r2SCAN+rVV10 predicts that a scheelite ZrGeO<sub>4</sub> (001)/tetragonal Zr<sub>3</sub>GeO<sub>8</sub> (001) junction has a work of separation of 3.13 J/m², a shortest distance across of 2.17 Å and an interface dipole of -0.120 eV.

r2SCAN+rVV10 predicts that an orthorhombic PtGe (101)/rhombohedral Al<sub>2</sub>O<sub>3</sub> (01-12) junction (remark: this method failed a lab check: work of separation) has a work of separation of 1.08 J/m².

r2SCAN+rVV10 gives a cubic SrTe (100)/cubic CaO (100) junction, coincidence cell 2 a work of separation of 0.423 J/m², a shortest distance across of 2.58 Å and an interface dipole of 0.957 eV.

r2SCAN+rVV10 predicts that R-3c Al2O3(01-12) on Pnma YAlO3(110) has a work of separation of 2.30 J/m², a shortest distance across of 1.77 Å and an interface dipole of 1.04 eV.

r2SCAN+rVV10 gives a tetragonal SnF<sub>4</sub> (001)/cubic SnF<sub>3</sub> (100) junction a work of separation of 0.430 J/m², a shortest distance across of 2.05 Å and an interface dipole of 0.679 eV.

r2SCAN+rVV10 gives a B1 CdO (100)/monoclinic MgWO<sub>4</sub> (010) junction a work of separation of 1.04 J/m², a shortest distance across of 2.15 Å and an interface dipole of -0.563 eV.

r2SCAN+rVV10 gives P-3m1 MgI2(0001) on Immm Li2PdO2(001) a work of separation of 0.277 J/m², a shortest distance across of 3.00 Å and an interface dipole of -0.00704 eV.

r2SCAN+rVV10 gives Cmcm YGe(010) on Fm-3m K2Te(111), fit 2 (remark: this method failed a lab check: work of separation) a work of separation of 0.406 J/m².